Computed values

compound & space group & case & method & remark & result \\
\hline
Mo3 Sn1 Te8 & Pmm2 & - & rev-vdW-DF2 & - & V/N 27.2 Å3/atom \\
Ge1 Hf1 In2 O7 & Cm & - & DFT (PBE) & - & electron effective mass m* 0.37 m_e \\
RuMo3Si8 & Cmmm & - & PET-OMat-S (machine-learned potential) & - & arithmetic mean of the Voigt and Reuss shear moduli 110.5 GPa; Young's modulus E in the Hill approximation 271.3 GPa \\
cubic BaSnO3 & Pm-3m & started as Amm2 & TPSS & doubtful: it includes the strain energy of another functional's geometry & total energy with respect to the Pm$\bar{3}$m structure -0.11 meV per atom \\